B replacing P in pyrite-type P2Si [Pa-3, no. 205] (substitution level 1/16) was studied in LDA, where its substitution energy equals 1.85 eV.
P replacing Ge in GeSi7 [R3m, no. 160] (substitution level 1/4) was studied in SevenNet-0 (machine-learned potential), where its substitution energy equals -0.19 eV.
Bi replacing Mo (site 1 of 3) in Mo3S2Se6W [Cm, no. 8] (substitution level 1/6) was studied in PBE (remark: doubtful: it includes the strain energy of another functional's geometry), where its substitution energy equals 5.24 eV.
Li replacing Ni (site 1 of 3) in FeNi5O6 [C2/m, no. 12] (substitution level 1/10) was studied in WC (remark: not the ground state; doubtful: it includes the strain energy of another functional's geometry), where its substitution energy equals -3.56 eV.
Within PBE, Hg substituting for Ga in In3GaAs4 [R3m] (1 in 4) is found to have a substitution energy of 1.22 eV.
Hf replacing Sc in Mg4NaSc [F-43m, no. 216] (substitution level 1/4) was studied in PET-OMat-S (machine-learned potential), where its substitution energy equals 1.20 eV.
Within r2SCAN+SOC, Ga replacing Sn (site 1 of 2) in C2Ge3Si3Sn2 [P1, no. 1] (substitution level 1/6) (remark: doubtful: it includes the strain energy of another functional's geometry) is found to have a substitution energy of -0.73 eV.
Within MACE-MPA-0+D3(BJ) (machine-learned potential), Cl substituting for S in CuBS2 [I-42d] (1 in 16) is found to have a substitution energy of 0.66 eV.
Within r2SCAN+rVV10, B replacing C in C2NbTi [R-3m, no. 166] (substitution level 1/14) (remark: doubtful: it includes the strain energy of another functional's geometry) is found to have a substitution energy of 0.58 eV.
Within SevenNet-0 (machine-learned potential), Zn replacing Al (next to 7 Al and 7 Co) in Al9Co7 [Pm-3m, no. 221] (substitution level 1/18) is found to have a substitution energy of 0.93 eV.
Ga replacing Zn (site 2 of 2) in MgO3Zn2 [P6_3mc, no. 186] (substitution level 1/12) was studied in WC (remark: doubtful: it includes the strain energy of another functional's geometry), where its substitution energy equals 0.04 eV.
B substituting for Ge in GeC7 [P-43m] (1 in 8) was studied in r2SCAN+rVV10 (remark: doubtful: it includes the strain energy of another functional's geometry), where its substitution energy equals -4.62 eV.
Within PBE, W replacing Mo in KMo3S3 [P6_3/m, no. 176] (substitution level 1/12) (remark: doubtful: it includes the strain energy of another functional's geometry) is found to have a substitution energy of 0.40 eV.
Al replacing Si (6-fold site) in Ge3N8Si2Sn [R3m, no. 160] (substitution level 1/4) was studied in PBEsol+D3(BJ) (remark: doubtful: it includes the strain energy of another functional's geometry), where its substitution energy equals 1.16 eV.
Within revPBE, Li replacing Na in BaH3NaPd [P6_3/mmc, no. 194] (substitution level 1/6) (remark: doubtful: it includes the strain energy of another functional's geometry) is found to have a substitution energy of -0.22 eV.
Ni replacing Si (site 1 of 2) in BaSi4Sr [P-3m1, no. 164] (substitution level 1/16) was studied in PBE, where its substitution energy equals -0.88 eV.
Within revTPSS, Sn replacing Mo in beta-MoSi2 [P6_222, no. 180] (substitution level 1/9) (remark: doubtful: it includes the strain energy of another functional's geometry) is found to have a substitution energy of 6.47 eV.
Within PET-OMat-S+D3(BJ) (machine-learned potential), Zn replacing In (next to 1 Ga and 3 Se) in Ga2In2SSe3 [P3m1, no. 156] (substitution level 1/8) is found to have a substitution energy of 0.47 eV.
Within PBE, Bi replacing S (site 1 of 3) in S3Se5W4 [Cm, no. 8] (substitution level 1/6) (remark: doubtful: it includes the strain energy of another functional's geometry) is found to have a substitution energy of 2.90 eV.
Sb replacing Hf in 1T-HfS2 (+3% biaxial strain in the (0001) plane, 1/9 doping) was studied in PBE+D3(BJ), where its substitution energy equals 4.48 eV.
Within PBEsol, Be replacing Ga in Al3As4Ga [P-43m, no. 215] (substitution level 1/4) is found to have a substitution energy of 0.86 eV.
Br substituting for Se (site 3 of 4) in NbW2MoSe8 [P-6m2] (1 in 24) was studied in PBE+D3(BJ), where its substitution energy equals 0.86 eV.
Within PBE, B replacing N (next to 3 Hf and 3 Zr) in HfN4Zr3 [P-6m2, no. 187] (substitution level 1/16) (remark: doubtful) is found to have a substitution energy of 2.83 eV.
Sc replacing Sn in Se6Sn2Ta [P-3m1, no. 164] (substitution level 1/8) was studied in PET-MAD-S 1.6 (machine-learned potential) (remark: doubtful: it includes the strain energy of another functional's geometry), where its substitution energy equals -3.08 eV.
Within PBE+D4, In substituting for Cd in Cd2TeSe [P-4m2] (1 in 16) (remark: doubtful: it includes the strain energy of another functional's geometry) is found to have a substitution energy of 0.64 eV.
Ga replacing Al in wurtzite AlN [P6_3mc, no. 186] (substitution level 1/24) was studied in SevenNet-l3i5 (machine-learned potential), where its substitution energy equals 1.95 eV.
Zn replacing Au in β-AuTi3 (substitution level 1/8) was studied in PBEsol, where its substitution energy equals 1.06 eV.
Te substituting for Se in TaMoS2Se2 [P-6m2] (1 in 8) was studied in PET-OMat-S (machine-learned potential) (remark: doubtful: it includes the strain energy of another functional's geometry), where its substitution energy equals 0.62 eV.
F replacing O in O2Ti [P3_121, no. 152] (substitution level 1/18) was studied in SevenNet-0 (machine-learned potential), where its substitution energy equals 0.24 eV.
Within PBEsol, B replacing Si (site 3 of 9) in GeSi9 [Cm, no. 8] (substitution level 1/27) (remark: doubtful) is found to have a substitution energy of 0.67 eV.
Within PBE, Ag replacing Cd in CdMgS2 [P3m1, no. 156] (substitution level 1/9) (remark: doubtful: it includes the strain energy of another functional's geometry) is found to have a substitution energy of 2.28 eV.
As substituting for Ge (next to 1 Si and 3 Sn) in Si2GeSn [P3m1] (1 in 8) was studied in LDA, where its substitution energy equals 0.12 eV.